DFT results

Task: estimate the HSE06 on r2SCAN geometries result for an O atom (bonded to 2 In and 2 Zn; 3.27 Å from the defect) at an O vacancy (charge 0; the missing O was bonded to 3 In and 1 Zn; nearest metals Zn at 1.9 Å, In at 1.9 Å, In at 2.1 Å, In at 2.3 Å and Ga at 3.3 Å) in amorphous In-Ga-Zn oxide (In:Ga:Zn = 2:1:3) (remark: such values missed their lab check; a learned potential made the glass).
Answer: NQCC C_Q for ¹⁷O 1.14 MHz